DFT results

crystal  case  functional  remark  result
free-standing (101) slab of polar orthorhombic (Pca21) Hf0.5Zr0.5O2 with 8 cation layers  polarized along c, alternating planes of hafnium and zirconium, ion pairs added at 1 per 37 Å², Cl⁻ on the positive face and H⁺ on the negative face  HSE06 on r2SCAN+rVV10 geometries  this method missed its lab check; sensitive to the arrangement of H; the k-mesh can miss a band edge  ionisation energy I from bulk Ev at the surface with positive bound charge 8.18 eV; depth of the bulk valence band maximum below the vacuum level of the negative polar face 6.72 eV
slab model of the monoclinic HfO2 (-111) surface (P21/c, free-standing, 2 cation layers)  pristine surface  HSE06 on r2SCAN+rVV10 geometries  not checked against measurements; the k-mesh can miss a band edge  mean ionization potential (IP) of the top and bottom surfaces 7.48 eV; EA (average of both surfaces) 2.08 eV; calculated band gap Eg (counting any surface states) 5.4 eV
a free-standing (110) film of 6 cation layers cut from tetragonal (P42/nmc) ZrO2  indexed on a 3.6 × 3.6 × 5.2 Å cell, with 1 × (3 O replaced by 2 N) on each face per 26 Å² cell  r2SCAN+rVV10  not checked against measurements; it may have no barrier to the lower form; only metastable; the k-mesh can miss a band edge  ionisation potential referenced to the higher of the two faces' vacuum levels 6.74 eV; IE (lower-E_vac face) 5.03 eV; electron affinity Eea of the termination with the higher vacuum energy 4.33 eV; E_vac − E_CBM on the side where the vacuum level is lower 2.62 eV; calculated band gap Eg (counting any surface states) 2.4 eV
a free-standing (010) film of 5 cation layers cut from brookite (Pbca) TiO2  indexed on a 9.2 × 5.4 × 5.1 Å cell, bare  one-shot HSE06 on r2SCAN+rVV10 orbitals and geometries  not checked against measurements; the k-mesh can miss a band edge  mean ionization potential (IP) of the top and bottom surfaces 8.32 eV
free-standing wz-GaN(10-10) (bulk space group P6_3mc, thickness of 4 cation layers)  pristine surface  r2SCAN+rVV10  the same calculation in HSE06 missed its lab check; the k-mesh can miss a band edge  E_vac − E_VBM(bulk) averaged over both surfaces 6.09 eV
a free-standing (11-20) film of 6 cation layers cut from α (corundum, R-3c) Al2O3  indexed on a 4.8 × 4.8 × 13.0 Å cell, in-plane lattice relaxed, with areas as cut, bare  one-shot HSE06 on r2SCAN+rVV10 orbitals and geometries  not checked against measurements; the k-mesh can miss a band edge  mean ionization potential (IP) of the top and bottom surfaces 8.14 eV; EA (average of both surfaces) 3.03 eV; calculated band gap Eg (counting any surface states) 5.1 eV
free-standing wz-ZnO(10-10) (bulk space group P6_3mc, thickness of 6 cation layers)  (2×1) cell, 3 H2O(ads)/34 Å² on each side  r2SCAN+rVV10  the same calculation in HSE06 missed its lab check; some molecules are loosely bound and turn easily; sensitive to the arrangement of H; the k-mesh can miss a band edge  E_vac − E_VBM(bulk) averaged over both surfaces 6.13 eV
a free-standing (10-10) film of 4 cation layers cut from wurtzite (P63mc) AlN  bare  HSE06 on r2SCAN+rVV10 geometries  this method missed its lab check; the k-mesh can miss a band edge  E_vac − E_VBM(bulk) averaged over both surfaces 6.71 eV
unsupported MgO(100) film (NaCl structure, Fm-3m, 8 cation layers)  (2×2) cell, 5 H2O(ads)/35 Å² on each side  r2SCAN+rVV10  the same calculation in HSE06 missed its lab check; some molecules are loosely bound and turn easily; sensitive to the arrangement of H; the k-mesh can miss a band edge  E_vac − E_VBM(bulk) averaged over both surfaces 4.58 eV